Computed values

Crystal, Symmetry, Case, Method, Result
GeMoSi₃Ti₃, "Pmm2, orthorhombic", +1.2% biaxial strain in the (001) plane, LDA, density of states within about 0.2 eV of the Fermi energy 0.623 states/eV per atom
C₅WZr₄, "R3̄m, rhombohedral", -, PBE, volume per atom 12.4 Å^3/atom